When a (110)-oriented surface of AlCa₂Sr [P4mm, no. 99] (5.4 Å film) is calculated with HSE06, the work function is 2.8 eV.
When a (112̄0)-oriented surface of Cu₂AgNi [R3̄m, no. 166] (7.9 Å film) is calculated with PBEsol, the work function is 4.3 eV.
We ran PBEsol on a (110)-oriented surface of InCuPtHf [F4̄3m, no. 216] (4.6 Å film) and found that its work function is 4.4 eV.
When the (100) surface of Ti5Zn2Al [I4/mmm] (5.9 Å film) is calculated with r2SCAN+D3(BJ), the work function is 3.8 eV.
When a (101)-oriented surface of gamma-Rh₂SrAs₂ (15.2 Å film) is calculated with r2SCAN+SOC, the work function is 4.2 eV.
When the (11-20) surface of BaSrCuGe [R3m] (10.8 Å film) is calculated with LDA, the work function is 2.9 eV.
We ran r2SCAN+SOC on the (11-20) surface of Hf4AuZnN2 [P-6m2] (8.0 Å film) and found that its work function is 3.4 eV.
We ran PBEsol on the (11-20) surface of ZrTa2SiC4 [P3m1] (5.0 Å film) and found that its work function is 3.7 eV.
We ran r2SCAN on a (100)-oriented surface of InNi₂Np₂ [P4/mbm, no. 127] (3.5 Å film) (remark: not the ground state) and found that its work function is 2.7 eV.
When the (100) surface of Lu2Au2In [P4/mbm] (3.9 Å film) is calculated with r2SCAN+SOC, the work function is 3.8 eV.
When the (100) surface of Mg5Au3 [I4/mcm] (10.6 Å film) is calculated with LDA, the work function is 4.1 eV.
When a (001)-oriented surface of MoNb₂ [I4/mmm, no. 139] (9.7 Å film) is calculated with MS-B86bl, the work function is 3.6 eV.
When a (010)-oriented surface of Ga₅Ge [Cmmm, no. 65] (6.0 Å film) is calculated with HSE06, the work function is 4.5 eV.
We ran PBEsol on the (100) surface of ScSbTe [Pnma] (15.0 Å film) and found that its work function is 4.7 eV.
We ran optB88-vdW on the (010) surface of ZrTaW2C4 [P21/m] (7.8 Å film) and found that its work function is 4.3 eV.
When the (010) surface of Ti2CoNiSi2 [Pmc21] (6.9 Å film) is calculated with HSE06, the work function is 3.8 eV.
When a (001)-oriented surface of Ni₇Pt₅ [C2/m, no. 12] (5.5 Å film) is calculated with r2SCAN, the work function is 5.0 eV.
We ran HSE12s on a (110)-oriented surface of Zn₂CaSr₃ [P4/mmm, no. 123] (8.2 Å film) and found that its work function is 2.7 eV.
When a (110) thin film of VTiO₄ (about 14 Å thick ({112} on the underlying tetragonal axes), with Se for the outermost O) is calculated with PBEsol, the work function is 5.1 eV.
We ran r2SCAN on the (001) surface of CrRu2 [C2/m] (12.0 Å film) (remark: doubtful) and found that its work function is 4.7 eV.
We ran mBEEF on a (110)-oriented surface of GaMn₂W [Fm3̄m, no. 225] (4.1 Å film) (remark: doubtful) and found that its work function is 4.9 eV.
When an ultrathin sheet of Mo₃TaS₄Se₄ [Pm, no. 6] (2 layers) is calculated with BEEF-vdW (remark: doubtful), the work function is 5.7 eV.
We ran r2SCAN on a (110)-oriented surface of CaSrBa₂ [F4̄3m, no. 216] (9.9 Å film) and found that its work function is 2.5 eV.
We ran PBEsol on a (110)-oriented surface of InCoTiHf [P4mm, no. 99] (8.4 Å film) and found that its work function is 4.2 eV.